Formula; Symmetry; Case; Functional; Remark; Workfunction [eV]
Hf6GaBi2; P-62m; (10-10) surface, 19.7 Å film; DFT-HSE06; -; 3.76
monoclinic GaCuPt4; C2/m; (100) surface plane, 22.0 Å thick layer; vdW-DF2; -; 5.52
monoclinic NiLaO3; C2/c; (010) surface plane, 8.2 Å thick layer; DFT-r2SCAN; doubtful; 5.82
orthorhombic Sn2AuLa5; Pbam; (100) surface plane, 12.1 Å thick layer; DFT-HSE06; -; 2.37
tetragonal CuTiHf; P4/nmm; (110) surface plane, 6.5 Å thick layer; DFT-HSE06; -; 3.99
Au4PdSc; -; (010)-cut slab, ca. 9 Å thick, in the ordered crystal's own setting, outermost Au sites occupied by Cu; DFT-PBEsol; -; 4.66
orthorhombic Cu2La2O5; Pbam; (010) surface plane, 5.2 Å thick layer; DFT-PBEsol; doubtful; 4.27
monoclinic ZnPdLa2; P21/m; (100) surface plane, 11.1 Å thick layer; rev-vdW-DF2; -; 2.80